Computed values

A complex of a Si-for-In substitution and a missing Ga atom in CuAu-I ordered InGaAs2 (In and Ga in alternate (001) planes (the real alloy is mostly random), charge -2, C1 symmetry, local vibrational mode: the highest of 3) was studied in DFT (r2SCAN), where its ²⁸Si→³⁰Si isotope shift of the harmonic frequency for the defect's Si atom equals -10.5 cm⁻¹.
Within DFT (r2SCAN), a complex of a N-for-O substitution and a missing Mg atom in cubic MgO in #225 (charge +1, Cs symmetry, local vibrational mode: the only one, mainly a stretch of O-N) (remark: its lab check passed, but had no case like this) is found to have a harmonic wavenumber shift Δν for ¹⁵N-for-¹⁴N substitution at the defect's nitrogen atom of -20.9 cm⁻¹ and a harmonic wavenumber shift Δν for ¹⁸O-for-¹⁶O substitution at one oxygen atom 1.32 Å from the defect's nitrogen of -29.0 cm⁻¹.